Calculated properties

bare InP(110), band of the rock of CH3 bonded to Si (the 2nd highest in wavenumber of 4 such; 2 modes per cell) at the reacting site after the step SiMe3(NMe2) → SiMe3* + NMe2*, 1.5 nm² cell by r²SCAN+rVV10 (remark: the product may have lower forms) => lowest harmonic frequency in the band 841 cm-1, harmonic frequency ω of the band's highest-frequency mode 847 cm-1, ω_harm for an E-field along the surface normal 846 cm-1, band position (harmonic, electric vector parallel to the surface) 841 cm-1
clean Au(111) surface, band of the antisymmetric deformation of CH3 bonded to Si (mixed with the umbrella of CH3 bonded to N; 7 modes per cell) at the reacting site after the step SiMe3(NMe2) → SiMe3* + NMe2*, lateral cell size 1.2 nm² by r²SCAN+rVV10 (remark: such values missed their lab check in r2SCAN+rVV10; the real surface's full reconstruction is left out; the product may have lower forms) => lowest harmonic frequency in the band 1412 cm-1, harmonic frequency ω of the band's highest-frequency mode 1444 cm-1
Q³ α-cristobalite SiO₂(101) surface (4.9 SiOH nm⁻²), band of the bend of OH bonded to Ga (2 modes per cell) at the reacting site before the step Ga-O-H* + HfCl4 → Ga-O-HfCl3* + HCl (earlier: GaMe3 binds at O-H and loses Me as CH4, then H2O replaces the grafted group's Me with OH, releasing CH4 (twice)), lateral cell size 1.6 nm² by r²SCAN+rVV10 (remark: such values missed their lab check in r2SCAN+rVV10) => lowest harmonic frequency in the band 879 cm-1, harmonic frequency ω of the band's highest-frequency mode 891 cm-1, ω_harm for an E-field along the surface normal 879 cm-1, band position (harmonic, electric vector parallel to the surface) 887 cm-1
clean Ir(111) surface, band of the umbrella of CH3 bonded to C (2 modes per cell) at the reacting site after the step ZnEt2 → ZnEt* + Et*, lateral cell size 1.0 nm² by r²SCAN+rVV10 (remark: such values missed their lab check in r2SCAN+rVV10; noisy force constants; the product may have lower forms) => lowest harmonic frequency in the band 1370 cm-1, harmonic frequency ω of the band's highest-frequency mode 1389 cm-1